According to LDA, Ti6Si2CF6 (P-31m) (remark: doubtful: it includes the strain energy of another functional's geometry) has an energy relative to the composition-weighted average of Ti2CF2 and Ti2SiF2 in their P-3m1 forms of 177.5 meV per atom.